First-principles data

| Formula | Symmetry | System | Functional | Surface energy γ [J/m²] |
|---|---|---|---|---|
| HfSnO4 | #65 | (100)-oriented surface | DFT (r2SCAN) | 1.22 |
| CsCl-type CsAu | Pm-3m | (110) surface | DFT (r2SCAN) | 0.19 |
| MgRh2P | #63 | (112)-oriented surface | DFT (r2SCAN) | 1.44 |
| CsScW2O8 | #164 | (10-12)-oriented surface | DFT (r2SCAN) | 0.31 |